{"formula": "alpha-Al2O3", "sg": "R-3c", "case": "Re on Al's site, charge +1, spin 3/2, about C3 symmetry, nucleus: Al with 6 O at 1.82 to 2.01 Å, 2.87 Å from the atom with the most spin, mean of 3 alike", "xc": "r2SCAN on HSE06 geometries", "remark": "the isotropic part lacks core polarization", "isotropic ²⁷Al HFCC [MHz]": 5.62, "²⁷Al anisotropic hyperfine constant b (A∥ = a + 2b) [MHz]": 0.76}
{"formula": "gaseous RuO2Br", "case": "name: bromodioxoruthenium", "xc": "binary-encounter-Bethe (BEB) theory on Hartree-Fock orbitals with an ωB97M-V threshold", "remark": "not checked against measurements; Hartree-Fock's electronic state differs from DFT's, so it's rougher", "electron-impact TICS at 12 eV [Å²]": 0.258}
{"formula": "CH3CHOH/Rh(111) with 1.9 EtCp nm⁻² preadsorbed", "case": "surface cell area 1.57 nm²", "xc": "optB88-vdW//rev-vdW-DF2", "remark": "the same calculation in rev-vdW-DF2 missed its lab check on clean surfaces", "ΔEf (vs. CH4(g), H2O(g), H2(g)) [eV]": 1.42}
{"formula": "vacancy-compensated Ba-doped Pca2₁ Hf0.5Zr0.5O2, Ba on 3.12% of cation sites and vacancies on 1.56% of O sites", "case": "(001) film, 0% biaxial strain, Zr16Hf15BaO63 SQS cell, homogeneous polarization switching via Pbcm with O crossing the cation planes", "xc": "LDA", "remark": "the same calculation in r2SCAN+rVV10 missed its lab check; real films switch at far lower fields", "forward-switching intrinsic Ec, from the steepest gradient of the energy–polarization path [MV/cm]": 18.5, "intrinsic Ec from the steepest slope of the path (backward) [MV/cm]": 17.5}
{"formula": "gaseous HfH2Cl2", "xc": "ωB97X-D3(BJ)", "net dipole moment [D]": 0.22}
{"formula": "bare Cu(111)", "case": "C atom (bonded to 3 H and C) of intact adsorbed HNEtMe, coverage 1.14 per nm²", "xc": "RPBE ΔSCF on r2SCAN+rVV10 geometries", "remark": "its lab check passed, but had no case like this; the hole is probably overscreened in this small cell", "C 1s binding energy (referenced to the Fermi level, calibrated to one measured line) [eV]": 284.97}
{"formula": "Mo(110) surface with a 1/2 ML (2×1) oxygen overlayer in threefold sites", "case": "surface Mo atom (bonded to 2 O and 10 Mo, and to O of the adsorbate; 1.0 Å below the adsorbate-free surface's top heavy atom) beside reacted Ti(OiPr)4 (split into C9H21O3Ti (on Mo and O) and C3H7O (on Mo)), at a coverage of 0.55/nm²", "xc": "PBEsol ΔSCF on r2SCAN+rVV10 geometries", "remark": "its lab check passed, but had no case like this; other products may be lower", "Mo 3d5/2 binding energy (referenced to the Fermi level, calibrated to one measured line) [eV]": 228.34, "binding energy offset of the molybdenum 3d5/2 photoemission peak from the substrate's own peak [eV]": 0.45}
{"formula": "the second transition state in the aqueous cleavage of the Si-Si bond of Si(SiH3)2F-SiH3 (a cluster model of silicon) by HF2⁻ with NH4⁺", "case": "3 further explicit waters, etchant at 1 mol/L, its parts already together, associative path; at this point: Si-Si breaks and 2 H transfers", "xc": "B3LYP-D4/C-PCM", "Si–Si(leaving group) distance [Å]": 3.634, "magnitude of the imaginary vibrational frequency [cm^-1]": 318}
{"formula": "hydroxylated monoclinic HfO2(001), with 7.6 bridging OH per nm²", "case": "surface O atom (bonded to 2 Hf, and to Hf of the adsorbate; 0.7 Å below the adsorbate-free surface's top heavy atom; one of 2 alike) beside the adsorbed product of the step O-Hf(NMe2)3* + H2O → O-Hf(NMe2)2(OH)* + HNMe2 (earlier: Hf(NMe2)4 binds at O-H and loses NMe2 as HNMe2), coverage 0.95 per nm²", "xc": "HSE06 ΔSCF on r2SCAN+rVV10 geometries", "remark": "its lab check passed, but had no case like this; the product may have lower forms", "binding energy Eb of the oxygen 1s level with respect to the vacuum level of the surface without adsorbates (calibrated to one measured line) [eV]": 534.86, "binding energy offset of the oxygen 1s photoemission peak from the substrate's own peak [eV]": -0.46}
{"formula": "α-PbO2-type TiO2 with 1 Dy and 1 Ta both substituting for Ti per 16 formula units", "case": "energetically preferred among sampled configurations, mechanically free", "xc": "LDA", "remark": "the same calculation in r2SCAN+rVV10 missed its lab check; the rutile cell can't hold a distortion that may lower it; these methods wrongly put other TiO2 phases below rutile; the α-PbO2-type cell's phonons weren't tested", "total energy referenced to the rutile polymorph [meV per formula unit]": -54.2}
{"formula": "C dangling bond back-bonded to three Si atoms near the interface of SiO2 on the polar faces of 4H-SiC (model 2)", "case": "0.8 Å into the 4H-SiC from interface 2, the C face, (000-1), of 4H-SiC against SiO2, total charge 0, reaction: C• + H2 → C-H + H", "xc": "r²SCAN", "remark": "one path at one site in one model; the same calculation in HSE06 missed its lab check", "EIS relative to neutral DB + H2(g) [eV]": 0.92, "TS energy referenced to the separated reactants, neutral dangling bond and gas-phase H2 [eV]": 0.96, "final-state energy relative to the isolated neutral dangling bond and gas-phase H2 [eV]": 0.75, "total-energy change from separated reactants to separated products [eV]": 0.34}
{"formula": "clean GaN(10-10) surface", "case": "ordered monolayer of the phosphonic acid C4H11O3P (R-PO(OH)2 → RPO3H* + H*, R = butyl, H* on a surface anion), coverage 2.43 molecules nm⁻², 2 per surface cell", "xc": "BEEF-vdW on rev-vdW-DF2 geometries", "remark": "not checked against measurements; protons moved, so the layer isn't quite the equation's product", "monolayer formation energy per molecule from the uncoated substrate and the vapor (negative values favorable) [eV]": -4.96}
{"formula": "gas-phase reaction W(NH2)2F4 + NH3 → W(NH2)3F3 + HF", "xc": "ωB97M-V//ωB97X-D3(BJ)", "remark": "this method missed its lab check on activation energies", "enthalpy of activation at 298 K (singlet pathway, from separated reactants) [kJ/mol]": 70.0}
{"formula": "gas-phase ligand exchange Mo((CH3)3CN)2(N(CH3)2)2 + AlH(CH3)2 → MoH((CH3)3CN)2(N(CH3)2) + Al(N(CH3)2)(CH3)2", "xc": "PBE0-D3(BJ)//ωB97X-D3(BJ)", "remark": "not checked against measurements", "ΔH_rxn at 298 K [kJ/mol]": -36.2}
{"formula": "cubic diamond (carbon)", "case": "Sn–B defect pair (Sn_C–B_C), ground-state configuration in each charge state", "xc": "r²SCAN", "relaxation volume in charge state 0 [Å3]": 17.8, "dE_f/dε for biaxial strain in the (001) plane, tension positive, q = 0 [meV/%]": -897, "lowest slope of formation energy vs. tensile strain among defect orientations, uniaxial stress along [110], charge 0 [meV/%]": -486, "maximum ∂E_form/∂ε over orientations, uniaxial tension along [110] with lateral relaxation, charge state 0 [meV/%]": -399}
{"formula": "In-Ga-Zn oxide (amorphous, 2:1:2 metal atomic ratio)", "case": "Zn atom (neighbours O at 1.92, 1.95 and 2.08 Å; H at 1.62 Å; nearest metal In at 2.83 Å; 1.62 Å from the defect) at an O vacancy holding one H (charge -1; as H on metal; the missing O was bonded to 3 In and 1 Zn; nearest metals In at 1.8 Å, In at 2.2 Å, Zn at 2.2 Å, In at 2.3 Å and Zn at 3.7 Å)", "xc": "r²SCAN", "remark": "not checked against measurements; a learned potential made the glass; it may ionize in a larger cell; metals trap two of the electrons, and in HSE06 such forms are almost never as stable as charge +1; without the cell's charged background, about 0.2 eV higher per unit of positive charge; with the core hole its sign may differ", "Zn 1s binding energy shift without final-state effects, relative to the Zn average in the defect-free film [eV]": 0.70, "initial-state chemical shift of the Zn 1s XPS binding energy from the same atom's defect-free value [eV]": 0.53}
{"formula": "the aqueous equilibrium [Pb(C2H6O7P2)(H2O)3] ⇌ [Pb(C2H5O7P2)(H2O)3]⁻ + H⁺", "case": "ligand, in any protonation state: 1-hydroxyethane-1,1-diphosphonate", "xc": "r2SCAN-D4/SMD//B3LYP-D4 with 12 explicit outer waters", "remark": "the same calculation in ωB97M-V/SMD missed its lab check; the method's mean absolute error on like measurements is 2.6 log units", "ionisation constant pKa at 25 °C": 3.0}
{"formula": "rhombohedral barium titanate", "case": "Ge dopant on a Ti site", "xc": "r2SCAN with HSE06 band edges", "remark": "a further charge may be stable", "highest stable defect charge state [e]": 1}
{"formula": "NH3 on PF3/Ru(0001) at a precoverage of 2.9 PF3/nm²", "case": "surface cell area 1.02 nm²", "xc": "r2SCAN+rVV10//rev-vdW-DF2", "remark": "the same calculation in rev-vdW-DF2 missed its lab check on clean surfaces", "adsorption energy, with more negative values meaning stronger binding [eV]": -1.47, "adsorption energy difference from the bare surface (positive if weaker) [eV]": -0.16}
{"formula": "α-cristobalite SiO2(101) with 4.9 single silanols per nm²", "case": "band of the bend of OH bonded to Si (mixed with the Si-O stretch of OH bonded to Si; motion of the slab's own bonds; the lower in wavenumber of 2 such; 2 modes per cell) at the reacting site after the step Hf-O-H* + HfCl4 → Hf-O-HfCl3* + HCl (earlier: HfCl4 binds at O-H and loses Cl as HCl, then H2O replaces the grafted group's Cl with OH, releasing HCl (three times)), 1.6 nm² cell", "xc": "rev-vdW-DF2", "remark": "not checked against measurements; the product may have lower forms", "IR intensity per cell with the field normal to the surface [km/mol]": 52}
{"formula": "amorphous gallium zinc oxide with an atomic Ga:Zn ratio of 1:5", "case": "Ga atom (bonded to 4 O; 3.55 Å from the defect) at an O vacancy (charge +2; the missing O was bonded to 2 Ga and 1 Zn; nearest metals Zn at 2.3 Å, Ga at 2.9 Å, Ga at 2.9 Å, Zn at 3.0 Å and Zn at 3.2 Å)", "xc": "HSE06 on r2SCAN geometries", "remark": "such values missed their lab check; a learned potential made the glass; includes a lasting rearrangement of the glass", "C_Q(⁷¹Ga) [MHz]": 12.3}
{"formula": "non-polar orthorhombic (Pbcn) HfO2 with Mg on 3.12% of the cation sites and W on 3.12% of the cation sites", "case": "stress-free, one quasi-random Hf30MgWO64 cell", "xc": "r²SCAN", "remark": "not checked against measurements", "pseudocubic lattice parameter, shortest axis [Å]": 4.893, "second-longest pseudocubic lattice parameter [Å]": 5.214, "long-axis lattice parameter of the pseudocubic cell [Å]": 5.736}
{"formula": "clean β-Ga2O3(010) slab", "case": "F atom (in F4Mo; bonded to Mo; F-Mo 1.82 Å) of reacted MoF6 (split into F4Mo (on Ga and O) and 2 × F (on Ga)), at a coverage of 0.73/nm²", "xc": "r2SCAN on r2SCAN+rVV10 geometries", "remark": "the surface is metastable, as it has a lower form; other products may be lower", "ground-state QTAIM charge of F [e]": -0.54}
{"formula": "gaseous Rh(NH2)2Cl", "xc": "r2SCAN-D4//ωB97X-D3(BJ)", "singlet–triplet gap (ET − ES) [kJ/mol]": 45.6}
{"formula": "Ni3Si (trinickel silicide)", "sg": "No. 221", "case": "V_Ni–Ar complex", "xc": "PBEsol on rescaled r2SCAN geometries", "remark": "not checked against measurements; the lowest interstitial has a host atom off its site, which may take a high barrier to reach; in the undisturbed crystal it would dissolve less, bind to vacancies more strongly and perhaps move faster; the small cell strains the interstitial, raising its energy", "log10 of the vacancy-to-host-atom ratio at which half of the argon is trapped at 100 °C": -64.3, "log10 of the vacancy-to-host-atom ratio at which half of the argon is trapped at 400 °C": -35.3, "log10 of the vacancy-to-host-atom ratio at which half of the argon is trapped at 800 °C": -21.9}
{"formula": "substitutional Zr on the Ni site 0.7 Å below the Ni-terminated δ-Ni2Si(100) surface", "case": "axes chosen so that b < a < c", "xc": "RPBE on rescaled rev-vdW-DF2 geometries", "remark": "the same calculation in rev-vdW-DF2 missed its lab check on pure metals; the clean slab may be magnetic", "substitution energy of Zr for Ni relative to solid Zr and ferromagnetic bulk Ni [eV]": 0.44}
{"formula": "amorphous As2Se3", "case": "reaction As-As + HCl → As-Cl + H-As of one molecule with one As-As bond, at one 2.55 Å bond picked for a low transition state, with the attacked As bonded to 2 Se and 1 As, and the leaving As to 1 Se and 2 As at angles of 85° and 101° to the bond, with the molecule beside it, before it reacts", "xc": "r2SCAN+rVV10", "remark": "a learned potential made the glass", "d(As_attacked–As_leaving) [Å]": 2.51, "internuclear distance r between the attacked arsenic and the chlorine of the attacking molecule [Å]": 3.44, "Cl(molecule)–H(transferred) distance [Å]": 1.34, "r(leaving As···transferred H) [Å]": 3.74}
{"formula": "Ti(OiPr)4 adsorbed on fluorinated rutile TiO2(110), with 5.2 terminal F and 5.2 bridging F per nm²", "case": "non-dissociative adsorption, θ = 0.65 nm⁻²", "xc": "r2SCAN+rVV10", "remark": "partly dissociated, with a bond stretched by over 18%; the surface is metastable, as it has a lower form; at best metastable, as a reacted form is lower in r2SCAN+rVV10", "energy cost of deforming the surface to its adsorbed geometry [eV]": 2.02, "E_def(adsorbate) [eV]": 1.39, "adsorbate-slab interaction energy, excluding deformation energies [eV]": -4.40, "nonlocal dispersion contribution to the adsorption energy [eV]": -0.94}
{"formula": "bare AlN(10-10)", "case": "surface Al atom (bonded to 3 N, and to F of the adsorbate; 0.8 Å below the adsorbate-free surface's top heavy atom; one of 3 alike) beside reacted F2 (split into 2 × F (on Al)), coverage 1.08 per nm²", "xc": "PBEsol ΔSCF on r2SCAN+rVV10 geometries", "remark": "its lab check passed, but had no case like this; other products may be lower", "binding energy offset of the aluminum 2p3/2 photoemission peak from the substrate's own peak [eV]": 0.62}
{"formula": "amorphous gallium zinc oxide with an atomic Ga:Zn ratio of 1:1", "case": "O atom (bonded to 1 Ga and 2 Zn; 3.24 Å from the defect) at interstitial H (charge +1; as a hydroxyl; nearest metals Ga at 2.4 Å, Zn at 2.4 Å, Ga at 3.0 Å, Zn at 3.1 Å and Zn at 3.5 Å)", "xc": "r²SCAN", "remark": "such values missed their lab check; a learned potential made the glass; the sign means little, as η is near 1", "C_Q(¹⁷O) [MHz]": -4.11, "quadrupolar asymmetry": 0.93}
{"formula": "hydroxylated monoclinic ZrO2(-111), with 4.5 bridging OH per nm²", "case": "band of the O-H stretch of OH bonded to Hf and Zr (one mode per cell) at the reacting site after the step O-HfCl3* + H2O → O-HfCl2(OH)* + HCl (earlier: HfCl4 binds at O-H and loses Cl as HCl), 1.3 nm² cell", "xc": "PBEsol", "remark": "the product may have lower forms", "average bond length for the stretching mode [Å]": 0.979}
{"formula": "amorphous indium gallium oxide with an atomic In:Ga ratio of 1:5", "case": "O atom (bonded to 1 In and 2 Ga; 3.45 Å from the defect) at an O vacancy holding one H (charge +1; as H on metal; the missing O was bonded to 1 In and 2 Ga; nearest metals Ga at 1.7 Å, In at 2.1 Å, Ga at 2.3 Å, Ga at 3.2 Å and Ga at 3.4 Å)", "xc": "HSE06 on r2SCAN geometries", "remark": "such values missed their lab check; a learned potential made the glass", "C_Q(¹⁷O) [MHz]": 6.01}